Calculated properties

Within RPBE//r²SCAN+rVV10, the reaction O-SiH2Me* + O3 → O-SiHMe(OOOH)* (oxidant's insertion; following O-H* + SiH3Me → O-SiH2Me* + H2; the grafted Si is bonded to one O of the surface) on α-cristobalite SiO2(101) with 4.9 single silanols per nm² (1.63 nm² cell) (remark: not checked against measurements) is found to have an adsorption energy before reaction (negative if bound) of 0.07 eV, an E(product) − E(separated reactants) of -2.74 eV and a reaction energy relative to the separated reactants, product at the best site found of -3.01 eV.